First-principles data

crystal; symmetry; case; functional; remark; ionization energy [eV]
Cs5H4Br; C2/m; (110) surface, 13.0 Å film; DFT (PBEsol); -; 2.96
Pb3S2Se; C2/c, No. 15; (010)-oriented surface, d_slab = 19.0 Å; DFT-LDA; -; 4.43
pyrite-type lead(IV) oxide; -; (001)-oriented surface, d_slab = 8.1 Å; hybrid DFT (HSE06); -; 8.47
ordered Mg0.25Zn0.75Te; -; slab model of the (11-20) surface, with a thickness of about 11 Å; HISS; -; 6.16
uranium bismuth oxide UBi2O6; P-3m1, No. 164; (11-20)-oriented surface, d_slab = 3.9 Å; DFT (r2SCAN); -; 6.40
β-germanium(IV) nitride; -; (10-10)-oriented surface, d_slab = 13.9 Å; DFT (r2SCAN); -; 7.16
ruthenium tungsten oxide RuWO5; Amm2, No. 38; (110)-oriented surface, d_slab = 5.4 Å; hybrid DFT (HSE06); -; 7.32
rubidium rhodium hydride Rb3RhH6; Fm-3m, No. 225; (110)-oriented surface, d_slab = 6.1 Å; optB86b-vdW; -; 3.25
ordered Rb2Se0.5Te0.5; R-3m, No. 166; (11-20)-oriented surface, d_slab = 5.8 Å; DFT (r2SCAN); -; 3.36
lithium yttrium sulfide LiYS2; I41/amd, No. 141; (100)-oriented surface, d_slab = 10.8 Å; DFT (r2SCAN); -; 5.59
Rb3CrH6; Fm-3m; (110) surface, 6.2 Å film; r2SCAN+rVV10; -; 3.43
CaTiF6; -; (001) film, about 8 Å thick, with Cl for the outermost F; hybrid DFT (HSE06); -; 9.20
ordered Ga0.2Al0.8N; Immm, No. 71; (001)-oriented surface, d_slab = 14.4 Å; HISS; -; 5.61
intermetallic BaMg2Bi2; I4/mmm, No. 139; (101)-oriented surface, d_slab = 4.4 Å; DFT (PBEsol); -; 3.82
cesium lithium antimonide CsLi2Sb; Pmmn, No. 59; (100)-oriented surface, d_slab = 9.5 Å; r2SCAN+SOC; -; 3.37
ZrS2Br2; -; sheet; DFT (PBEsol); -; 6.14
scheelite-type BiF4Li; -; (101)-oriented surface, d_slab = 14.3 Å; HSE03; -; 7.64
tin telluride Sn2Te5; C2/m, No. 12; (010)-oriented surface, d_slab = 8.6 Å; WC; -; 4.71
Hf2SSe5Sn; Cm, No. 8; two-dimensional (2D) nanosheet, 1-layer slab; SCAN+rVV10; -; 6.20
lanthanum platinum iodide LaPtI; P-3m1, No. 164; two-dimensional (2D) nanosheet, 1-layer slab; r2SCAN+D3(BJ); -; 5.36
PtSe4Te; P-1, No. 2; two-dimensional (2D) nanosheet, 1-layer slab; rVV10; -; 5.32
KSnF3; R-3; (10-11) surface, 21.4 Å film; DFT (PBEsol); -; 4.99
Pt3S4SeTe; -; V_S^0 (site 2 of 2) in a sheet, 36 atoms per supercell; r2SCAN+rVV10; doubtful; 5.38
At2FLa; R3m, No. 160; two-dimensional (2D) nanosheet, number of layers: 3; rVV10; doubtful: the result may have an error that comes from the set-up or the analysis; 5.77